monoclinic hafnia, substitutional N impurity at the O site (N$_{\mathrm{O}}$), charge 0, spin 1/2, on the O site with 3 Hf at a mean 2.08 Å, about C1 symmetry, nucleus: O with 3 Hf at 2.04 to 2.14 Å, 2.8 Å from the atom with the most spin by r2SCAN on HSE06 geometries (remark: this charge is never the stable one; in a test radical the isotropic part was over 25% off the all-electron value) -> isotropic ¹⁷O hyperfine coupling a -10.5 MHz, axial ¹⁷O hyperfine coupling b (A∥ = a + 2b) -5.92 MHz
zinc oxide (ZnO), pair made of a substitutional Sn impurity at the Zn site and the Zn vacancy (Sn$_{\mathrm{Zn}}$–V$_{\mathrm{Zn}}$), charge +1, spin 1/2, about C1 symmetry, nucleus: O with 3 Zn at 2.00 to 2.01 Å, with the most spin by HSE06 -> isotropic ¹⁷O hyperfine coupling a -54.8 MHz, axial ¹⁷O hyperfine coupling b (A∥ = a + 2b) -126 MHz, quadrupole coupling eQVzz/h of ¹⁷O -13.3 MHz, field-gradient asymmetry η 0.03, net spin on the atom (in its Voronoi cell) 0.864 electrons, net s spin on the atom (in its PAW sphere) 0.013 electrons
4H-silicon carbide, pair made of an interstitial F atom and an interstitial O atom (F$_{\mathrm{i}}$–O$_{\mathrm{i}}$), 4H polytype, charge 0, spin 1/2, about Cs symmetry, nucleus: O with 1 C at 1.40 Å and 2 Si at 1.75 to 1.76 Å, part of the defect, 1.4 Å from the atom with the most spin by HSE06 (remark: this charge is never the stable one) -> isotropic ¹⁷O hyperfine coupling a -30.3 MHz, axial ¹⁷O hyperfine coupling b (A∥ = a + 2b) -10.3 MHz, quadrupole coupling eQVzz/h of ¹⁷O 8.53 MHz, field-gradient asymmetry η 0.72, net spin on the atom (in its Voronoi cell) 0.058 electrons, net s spin on the atom (in its PAW sphere) 0.003 electrons
alpha-quartz silica, pair made of a substitutional B impurity at the Si site and a substitutional F impurity at the O site (B$_{\mathrm{Si}}$–F$_{\mathrm{O}}$), charge -1, spin 1/2, about C1 symmetry, nucleus: O with 2 Si at 1.61 Å, 3.91 Å from the atom with the most spin by PBEsol on HSE06 geometries (remark: this charge is never the stable one) -> isotropic ¹⁷O hyperfine coupling a -6.64 MHz, axial ¹⁷O hyperfine coupling b (A∥ = a + 2b) -0.74 MHz, quadrupole coupling eQVzz/h of ¹⁷O -5.07 MHz, net spin on the atom (in its Voronoi cell) 0.005 electrons